First-principles data

1. an O vacancy near the interface of amorphous SiO2 on amorphous InGaZnO4, 0.7 Å into the amorphous InGaZnO4 from interface 2, at a site bonded to 1 In + 1 Si + 1 Zn: r2SCAN (remark: one site in one model; one charge is only metastable; a lower structure may be missing; the same calculation in HSE06 missed its lab check) Fermi level above the amorphous InGaZnO4 VBM at which charge states +2 and +1 have equal formation energy 3.74 eV